rhombohedral Mn3O4 [R-3m], double counting: following, kelvin: 600 by PBEsol+DMFT at 600 K, paramagnetic -> DMFT band gap in the paramagnetic phase 1.6 eV, largest persistent on-site moment along one axis in the paramagnetic DMFT solution 4.8 μ_B, largest instantaneous local magnetic moment along one axis from DMFT 4.86 μ_B
monoclinic LiNi2H3 [C2/c], compare: mixture by BEEF-vdW against the same mixture -> reaction energy for formation from competing phases with the BEEF-vdW functional 43 meV atom⁻¹
Ti6Os2Be [I4/mmm] by r²SCAN+rVV10 -> volume per atom 15.0 Å³ per atom
cubic LaPtBe12 [Fm-3c] by r²SCAN+rVV10 -> magnetic moment 0.00 Bohr magnetons per atom